Simulation summary

Hf2SiAs3(001) surface [P-4m2] / r2SCAN (remark: on (001), C next to Hf, O to As) / barrier to splitting adsorbed CO2 in r2SCAN: 2.21 eV / barrier to splitting gaseous CO2 in r2SCAN: 2.098 eV / transition-state energy for splitting CO2 in r2SCAN: 2.10 eV
thallium lead selenide TlPb4Se5 [I4/mmm], (001) face / r2SCAN (remark: on the TlSe side of (001), C next to Tl, O to Se) / barrier to splitting adsorbed CO2 in r2SCAN: 3.43 eV / barrier to splitting gaseous CO2 in r2SCAN: 3.285 eV / transition-state energy for splitting CO2 in r2SCAN: 3.29 eV
PrZnAl [C2/m], (001) surface / r2SCAN (remark: on (001), C next to Pr and Zn, O to Al and Pr) / barrier to splitting adsorbed CO2 in r2SCAN: 0.84 eV / energy of CO2's fragments side by side in r2SCAN: -1.47 eV / transition-state energy for splitting CO2 in r2SCAN: -1.04 eV